Simulation summary

At the RPBE//r2SCAN+rVV10 level, the etch step (*O)SiF3 + NF3(g) → *ONF2 + SiF4(g) (NF3 breaking the last Si-O back bond; once the site has reacted with 1 HF) on amorphous SiO2 with 4.1 F per nm² (at the Si that starts bonded to F at 1.56, F at 1.57, F at 1.57 and O at 1.61 Å, whose 1.61 Å bond breaks, 1.45 nm² cell) (remark: not checked against measurements; one patch of a glass that a learned potential made; one site of one small amorphous model; the surface is metastable, as it has a lower form) shows an E_ads = E(surface + reactant) − E(surface) − E(reactant) of 0.12 eV, a net energy change from isolated reactants to isolated products of -0.37 eV, a ΔEr for the most favorable site identified (isolated reactants → isolated products) of -0.51 eV and a final-state energy relative to the separated reactants (products still adsorbed) of 0.05 eV.